Simulation summary

Formula; Symmetry; Case; Functional; F nearest-neighbour distance at the dislocation core (q = +1) [angstrom]; q_Löwdin(F) at the dislocation core, defect charge q = +1 [e]; Distance from the dislocation core center to the most stable site, q = +1 [angstrom]; Excess Voronoi volume of its most stable site in the clean dislocation core, for charge state +1 [%]
SiC; P6_3mc, no. 186; interstitial fluorine at the basal 90° Shockley partial with an silicon core, 4H polytype, Burgers vector 1/3⟨1-100⟩, line along ⟨11-20⟩, glide plane (0001), core structure: glide set, with the double-period reconstruction, one defect per 12.3 Å of line; r²SCAN; 1.62; -0.40; 1.4; 3.5